loss of one F atom from adsorbed RuOF to the Ru(0001) surface, leaving RuO* and F*, at a zinc precoverage of 13.8 atoms per nm², cell cross-section 1.02 nm^2 by rev-vdW-DF2 (remark: this method puts whole depositions too far uphill; the surface itself rearranges) => reaction energy with each species adsorbed separately -0.54 eV